DFT results

Calculations on the deposition of solid Rh from one RhH(PF3)4(g) and 1/4 O2(g), releasing 4 PF3(g) and 1/2 H2O(g) with optB88-vdW//rev-vdW-DF2 (remark: this method missed its lab check, putting depositions too far uphill) yield an electronic contribution to the reaction energy of 0.65 eV, a ΔrG at 200 °C, pi = 1 bar for every gas of -1.95 eV, a ΔrG at 300 °C, pi = 1 bar for every gas of -2.45 eV and a ΔrG at 400 °C, pi = 1 bar for every gas of -2.95 eV.